BiPd [P6₃/mmc, hexagonal] by r2SCAN → width of the photon-energy range with indefinite permittivity 0.00 eV, chroma √(a*² + b*²) 8, CIE L* 86, CIELAB a* 1, b* value 8, minimum plasma energy over polarizations 6.59 eV